DFT results

* amorphous Al2O3 with 7.2 OH per nm², MoCl5 adsorbed on a full inhibitor layer of butyltrihydroxysilane (bound by Si(nBu)(OH)3 + OH* → SiC4H11O3* + H2O; 3.6 per nm²), less one molecule per cell,, 1.11 nm² cell: r2SCAN+rVV10 (remark: one patch of a glass that a learned potential made; the reference layer relaxed to a lower form; the slab has a lower form) shortest distance from the molecule's Cl to the surface's H 2.14 Å, shortest distance from the molecule's Mo to an inhibitor's O 2.31 Å, height of the precursor's Mo above the undisturbed layer's top heavy atom -3.0 Å, net Bader charge of the adsorbed molecule -0.08 e
* a-HfO2 slab with 6.7 surface OH per nm², MoO2Cl2 adsorbed on a full inhibitor layer of butanethiol (bound by BuSH + OH* → C4H9S* + H2O; 3.3 per nm²), less one molecule per cell,, 1.19 nm² periodic slab model: r2SCAN+rVV10 (remark: one patch of a glass that a learned potential made) shortest distance from the molecule's Cl to the surface's H 2.33 Å, shortest distance from the molecule's O to the surface's H 1.90 Å, shortest distance from the molecule's Mo to the surface's O 2.14 Å, height of the precursor's Mo above the undisturbed layer's top heavy atom -0.1 Å, net Bader charge of the adsorbed molecule -0.15 e
* amorphous Si3N4 with 4.3 NH2 and 4.3 NH per 100 Å² of surface, HfCl4 adsorbed on a full inhibitor layer of benzotriazole (bound by benzotriazole + NH2* → C6H4N3* + NH3; 3.4 per nm²), less one molecule per cell,, 1.16 nm² periodic slab model: r2SCAN+rVV10 (remark: one patch of a glass that a learned potential made; the slab has a lower form) shortest distance from the molecule's Cl to the surface's H 2.43 Å, shortest distance from the molecule's Hf to the surface's N 2.54 Å, shortest distance from the molecule's Hf to an inhibitor's N 2.23 Å, height of the precursor's Hf above the undisturbed layer's top heavy atom -3.3 Å, net Bader charge of the adsorbed molecule -0.14 e
* a-SiO2 slab with 4.1 surface OH per nm², dichlorobis(cyclopentadienyl)hafnium adsorbed on a full inhibitor layer of acetic acid (bound by AcOH + OH* → C2H3O2* + H2O; 3.4 per nm²), less one molecule per cell,, 1.45 nm² periodic slab model: r2SCAN+rVV10 (remark: one patch of a glass that a learned potential made; the slab has a lower form) shortest distance from the molecule's Cl to the surface's H 2.27 Å, height of the precursor's Hf above the undisturbed layer's top heavy atom 0.4 Å, net Bader charge of the adsorbed molecule 0.04 e
* a-Ta2O5 slab with 4.7 surface OH per nm², MoO2Cl2 adsorbed on a full inhibitor layer of (dimethylamino)trimethylsilane (bound by SiMe3(NMe2) + H* → SiC3H9* + C2H7N; 3.9 per nm²), less one molecule per cell,, 1.27 nm² periodic slab model: r2SCAN+rVV10 (remark: one patch of a glass that a learned potential made; the slab has a lower form) shortest distance from the molecule's Cl to the surface's H 2.55 Å, shortest distance from the molecule's O to the surface's H 1.73 Å, shortest distance from the molecule's Mo to the surface's O 2.16 Å, height of the precursor's Mo above the undisturbed layer's top heavy atom -0.1 Å, net Bader charge of the adsorbed molecule -0.14 e
* H/O/TiN(111) with a full O layer on the next-layer N sites and an H:O ratio of 1:3, H sitting on O, trichloro(cyclopentadienyl)hafnium adsorbed, 0.93 nm² periodic slab model: r2SCAN+rVV10 shortest distance from the molecule's Cl to the surface's H 2.24 Å, net Bader charge of the adsorbed molecule 0.04 e
* a-InGaZnO4 slab with 6.9 surface OH per nm², HfCl4 adsorbed on a full inhibitor layer of butanethiol (bound by BuSH + OH* → C4H9S* + H2O; 5.2 per nm²), less one molecule per cell,, 1.16 nm² periodic slab model: r2SCAN+rVV10 (remark: one patch of a glass that a learned potential made; the slab has a lower form) shortest distance from the molecule's Cl to the surface's H 2.19 Å, shortest distance from the molecule's Hf to the surface's O 2.05 Å, height of the precursor's Hf above the undisturbed layer's top heavy atom -2.6 Å, net Bader charge of the adsorbed molecule -0.12 e